DFT (r2SCAN) gives Ni substituting for Al in AgAlO2 (Pna21) (1 in 8) a total spin magnetic moment of the cell of 3 μB and a maximum local spin moment of 1.948 μB. SevenNet-0 (machine-learned potential) predicts that Ti$_{\mathrm{Y}}$ in tetragonal Y$_4$SiSb$_2$ (I$\bar{4}$2d) (1 out of 16) has a substitution energy of 1.29 eV. BEEF-vdW predicts that HfZr2TaSe8 (C2/m) has an electronic density of states near the Fermi level (within about 0.4 eV) of 0.317 states/eV per atom. optB88-vdW gives the tetragonal GaNi$_2$Pt (100) surface (I$\bar{4}$m2) (5.6 Å thin film) an electronic density of states near the Fermi level (within about 0.2 eV) of 1.306 states/eV per atom. r2SCAN+rVV10 gives Mn$_{\mathrm{Si}}$ in orthorhombic magnesium silicon nitride (Pna2$_1$) (1 out of 8) (remark: doubtful: it includes the strain energy of another functional's geometry) a substitution energy of 3.82 eV. MACE-MPA-0 (machine-learned potential) predicts that Ni$_{\mathrm{Pt}}$ in trigonal Zn$_3$AuPt$_2$Y$_3$ (P31m) (1 out of 6) has a substitution energy of 1.72 eV. hybrid DFT (HSE06) predicts that N$_{\mathrm{C}}$ (site 2 of 5) in orthorhombic Si$_8$C$_7$Ge (Pmm2) (1 out of 14) has a substitution energy of 0.14 eV. MACE-MPA-0 (machine-learned potential) gives the (100) surface of Cs2AgAuCl6 (I4/mmm) (7.2 Å film) a surface energy of 0.10 J/m^2. hybrid DFT (HSE06) gives niggliite (SnPt) an electronic density of states near the Fermi level (within about 0.4 eV) of 0.276 states/eV per atom. hybrid DFT (HSE06) gives Si$_{\mathrm{As}}$ in orthorhombic ZnCuAs (Cmc2$_1$) (1 out of 8) an electronic density of states near the Fermi level (within about 0.4 eV) of 0.094 states/eV per atom. HSE12s predicts that tetragonal CuAg$_4$Mg$_5$ (P4/mmm) has an electronic density of states near the Fermi level (within about 0.2 eV) of 0.238 states/eV per atom. DFT (r2SCAN) predicts that the (010) surface of SrScCuTe3 (P21/m) (4.2 Å film) has an ionization potential of 5.34 eV. DFT (LDA) gives the (110) face of orthorhombic GaNbO$_4$ (gallium orthoniobate) (Pnc2) (8.5 Å thin film) an electron affinity χ of 5.37 eV. HISS gives the orthorhombic Hg$_2$MgTe$_3$ (100) surface (Cmc2$_1$) (13.7 Å thin film) (remark: doubtful: it includes the strain energy of another functional's geometry) a surface energy of 0.13 J/m^2. AM05 gives I$_{\mathrm{Se}}$ in tetragonal Ti$_5$Se$_4$ (I4/m) (1 out of 12) an electronic density of states near the Fermi level (within about 0.4 eV) of 0.763 states/eV per atom. hybrid DFT (HSE06) predicts that As$_{\mathrm{Se}}$ (next to 3 Li, 2 Mn and 1 Sc) in monoclinic MnScLi$_2$Se$_4$ (P2/m) (1 out of 16) has an electronic density of states near the Fermi level (within about 0.4 eV) of 0.160 states/eV per atom, a spin polarization around the Fermi energy of 87.96 %, a total spin magnetic moment of the cell of 15 μB and a maximum local spin moment of 4.294 μB.